Computed values

Calculations on Al2LuYO6 (space group R3) with DFT-PBEsol yield an elastic constant C44 of 79.73 GPa, a highest zone-centre vibration of the computed cell of 698.4 cm⁻¹, a Poisson's ratio (Hill average) of 0.305, a longitudinal speed of sound in a polycrystal of 6.925 km/s, a transverse speed of sound in a polycrystal of 3.667 km/s and an elastic Debye temperature of 546.7 K.
Calculations on BaSr2Ti3O9 (space group P-3m1) with DFT-PBE yield an elastic constant C44 of 103.1 GPa, a Poisson's ratio (Hill average) of 0.236, a longitudinal speed of sound in a polycrystal of 7.635 km/s, a transverse speed of sound in a polycrystal of 4.489 km/s and an elastic Debye temperature of 638.3 K.
With PET-OMat-S (machine-learned potential), we obtain for MoZrN2 (space group P-6m2) an elastic constant C44 of 156.3 GPa.
Calculations on NbTiC (space group P3m1) with PET-OMAD-S (machine-learned potential) (remark: doubtful: the cell is unstable against strain in DFT) yield an elastic constant C44 of 42.36 GPa.
With PET-OMat-S (machine-learned potential), we obtain for NiRuSi (space group P-62m) an elastic constant C44 of 106.0 GPa, a Poisson's ratio (Hill average) of 0.361, a longitudinal speed of sound in a polycrystal of 5.968 km/s, a transverse speed of sound in a polycrystal of 2.781 km/s and an elastic Debye temperature of 401.6 K.
Calculations on HfSiC2 (space group R3m) with PET-OMAD-S (machine-learned potential) (remark: doubtful: the cell is unstable against strain in DFT) yield an elastic constant C44 of 21.19 GPa and a Poisson's ratio (Hill average) of 0.353.
With PET-OMAD-S+D3(BJ) (machine-learned potential), we obtain for Al3NPAs (space group P3m1) an elastic constant C44 of 36.75 GPa, a Poisson's ratio (Hill average) of 0.331, a Vickers hardness (empirical estimate) of 5.620 GPa, a longitudinal speed of sound in a polycrystal of 6.734 km/s, a transverse speed of sound in a polycrystal of 3.384 km/s and an elastic Debye temperature of 438.5 K.
With PET-MAD-S 1.6 (machine-learned potential), we obtain for Zr2HfN3 (space group P-3m1) an elastic constant C44 of 169.6 GPa and a Poisson's ratio (Hill average) of 0.241.
Calculations on Al4In4P4Sb3As (space group R3m) with PET-MAD-S 1.6 (machine-learned potential) yield an elastic constant C44 of 24.75 GPa, a highest zone-centre vibration of the computed cell of 414.7 cm⁻¹ and an energy of mixing from InAlPAs and InAlPSb in the R3m structure of 6.420 meV/atom.
Calculations on CoMoB (space group P-62m) with MACE-MPA-0 (machine-learned potential) yield an elastic constant C44 of 188.5 GPa, a highest zone-centre vibration of the computed cell of 540.1 cm⁻¹, a Poisson's ratio (Hill average) of 0.325, a longitudinal speed of sound in a polycrystal of 7.579 km/s, a transverse speed of sound in a polycrystal of 3.863 km/s and an elastic Debye temperature of 594.2 K.
Calculations on AlCuTe2 (space group P3m1) with DFT-PBEsol (remark: doubtful) yield an elastic constant C44 of 15.12 GPa and a Poisson's ratio (Hill average) of 0.373.
With MACE-MPA-0+D3(BJ) (machine-learned potential), we obtain for InScYN3 (space group P3m1) an elastic constant C44 of 97.13 GPa.
With DFT-PBEsol, we obtain for Al2CTe (space group R3m) an elastic constant C44 of 18.96 GPa.
Calculations on WGeSi (space group I4mm) with MACE-MPA-0 (machine-learned potential) yield an elastic constant C44 of 140.4 GPa, a Poisson's ratio (Hill average) of 0.216, a longitudinal speed of sound in a polycrystal of 6.149 km/s, a transverse speed of sound in a polycrystal of 3.702 km/s and an elastic Debye temperature of 500.8 K.
Calculations on InScN2 (space group P4/mmm) with DFT-PBEsol yield an elastic constant C44 of 129.7 GPa.
With EAM (force field), we obtain for Co4WTa (space group P-6m2) an elastic constant C44 of 55.47 GPa and a Poisson's ratio (Hill average) of 0.350.